| Compound | Space group | expt. | Functional | Remark | Formation energy [eV per atom] |
|---|---|---|---|---|---|
| Fe₄Pt₅ | I4/mmm, #139 | - | r2SCAN+rVV10 | doubtful: it includes the strain energy of another functional's geometry | -0.24 |
| BHf₂N₄Zr₃ | C2/m, #12 | - | r²SCAN | - | -1.78 |
| O₈Sb₂SrZr | Cmmm, #65 | - | r²SCAN | doubtful: two programs disagree under PBEsol | -2.30 |
| IrLi₄O₄ | I4/m, #87 | - | r²SCAN | not the ground state | -1.68 |
| PdAuSnSb | P3m1 | - | N12 | - | -0.31 |
| TaPdNiTe3 | P21/m | - | LDA | doubtful: it includes the strain energy of another functional's geometry | -0.30 |
| RhMoO5 | Pmma | - | r²SCAN | - | -1.39 |
| IrLaPRhSn | P4/nmm, #129 | - | r²SCAN | - | -0.97 |
| TiPt2Al | P4/mmm | - | HSE | doubtful: it includes the strain energy of another functional's geometry | -1.09 |
| Mo₂Ti | P-3m1, #164 | - | r²SCAN | - | -0.13 |
| Al₂Ge₄LaSr₂ | C2/m, #12 | - | PET-OMAD-S (machine-learned potential) | - | -0.56 |
| Hf₂MoSi₄Ti₃ | Pm, #6 | - | GGA-PBEsol | - | -0.80 |
| Ge2Si3 | C2/c | - | HSE | - | 0.01 |
| Sc6AsP2Sb3 | C2/m | - | GGA-PBEsol | - | -1.23 |
| Nb2SbO7F | Cmmm | - | SCAN+rVV10 | - | -2.63 |
| ordered Hf₀.₆Zr₀.₂Ti₀.₂Se₂ | Cm, #8 | - | MACE-MPA-0 (machine-learned potential) | doubtful: it includes the strain energy of another functional's geometry | -1.29 |
| ordered Hg₀.₂Zn₀.₈Se₀.₂Te₀.₈ | R3m, #160 | - | TM | doubtful: it includes the strain energy of another functional's geometry | -0.30 |
| BeHg₄Te₅ | I-4, #82 | - | LDA | doubtful: it includes the strain energy of another functional's geometry | -0.18 |
| LaPd₄Sn₂ | P4₂/mnm, #136 | - | r2SCAN+SOC | doubtful: it includes the strain energy of another functional's geometry | -0.68 |
| BiNbZr₆ | Amm2, #38 | - | vdW-DF2 | - | 0.04 |
| C₂TcU | Pnma, #62 | - | rVV10+SOC | doubtful: it includes the strain energy of another functional's geometry | -0.29 |
| Mo₂Nb₆Ta₃Ti | Immm, #71 | - | GGA-PBEsol | - | -0.03 |
| Ge₂O₅Zn | C2/c, #15 | - | BLYP+D3(BJ) | doubtful: it includes the strain energy of another functional's geometry | -1.51 |
| Sc2S3 | Fddd | formation enthalpy -1171.5 kJ/mol (298 K) | vdW-DF3-opt1 | doubtful: it includes the strain energy of another functional's geometry | -2.13 |
| Cu₂S₄V | P-42m, #111 | - | r²SCAN | doubtful: it includes the strain energy of another functional's geometry | -0.63 |
| Au₆CeGe₆Sr₂ | Fmmm, #69 | - | SevenNet-l3i5 (machine-learned potential) | - | -0.49 |
| ordered Cd₀.₈Zn₀.₂Te | I-4, #82 | - | r2SCAN+D4 | doubtful: it includes the strain energy of another functional's geometry | -0.54 |
| CoNiSbSn | Pmma, #51 | - | r2SCAN-L | doubtful: it includes the strain energy of another functional's geometry | -0.14 |
| As₂NiPdY₂ | Pmc2₁, #26 | - | r2SCAN-L | doubtful: it includes the strain energy of another functional's geometry | -1.14 |
| Ga₂IrPdSr | P4/nmm, #129 | - | LDA | doubtful: it includes the strain energy of another functional's geometry | -0.65 |
| GaI₄K₂Na | P2/m, #10 | - | PET-OMat-S (machine-learned potential) | - | -1.25 |
| RbAlSe2 | Ama2 | - | r²SCAN | - | -1.33 |